DFT results

r2SCAN run on Nb5Si3 (I4/mcm), at 600 K (remark: metallic, and in good metals electrons carry most of the heat; by r2SCAN, their part is 29 W/(m K) at 300 K; the lattice part leaves out scattering by electrons, so may be too high) finished: κL along a in a single 100 nm grain = 4.3 W/mK, lattice thermal conductivity along the b axis within a single 100 nm grain = 4.3 W/mK, κL along c in a single 100 nm grain = 4.7 W/mK
r2SCAN run on olivine NaYGeO4 finished: volume per atom = 13.8 A^3/atom
r2SCAN run on Ga2SeS2 (Cc) (remark: signs depend on the cell's orientation) finished: piezoelectric charge coefficient d11 = 3.4 pC/N, piezoelectric charge coefficient d12 = 1.6 pC/N, piezoelectric charge coefficient d13 = -1.7 pC/N, piezoelectric charge coefficient d15 = 3.3 pC/N, piezoelectric charge coefficient d24 = 5.2 pC/N, piezoelectric charge coefficient d26 = 2.1 pC/N
r2SCAN run on chalcopyrite ZnGeAs2 finished: maximum thickness-shear-mode (TSM) coupling coefficient k² = 0.2 %, maximum effective transverse piezoelectric coefficient e31,f = 0.17 C/m², largest piezoelectric energy harvesting (PEH) figure of merit = 0.2 GPa
r2SCAN run on CaAuAs (P6_3/mmc) finished: average phonon frequency ⟨ω⟩ = 122 1/cm, first-moment Debye temperature = 233 K, max. phononic bandgap width = 25 1/cm, ZPVE = 22.6 meV atom⁻¹, isochoric specific heat capacity (298 K) = 0.232 kJ/(kg K)
r2SCAN run on geikielite (MgTiO3) (R-3) finished: sum of the elastic compliance constants s11 and s12 at 0 K = 2.37 1/TPa, 0 K compliance matrix element S13 = -0.74 1/TPa, 0 K compliance matrix element S33 = 4.09 1/TPa
r2SCAN run on AgNbS3 (Cmcm) finished: silver phonon band centre = 75 1/cm, niobium phonon band centre = 207 1/cm, sulfur phonon band centre = 273 1/cm
HSE06+SOC run on half-Heusler ScNiBi finished: intrinsic electrical conductivity divided by the relaxation time at room temperature = 0.12 ×10¹⁸ per Ω m s, intrinsic electrical conductivity divided by the relaxation time at 600 K = 1.7 ×10¹⁸ per Ω m s, intrinsic electrical conductivity divided by the relaxation time at 900 K = 5.2 ×10¹⁸ per Ω m s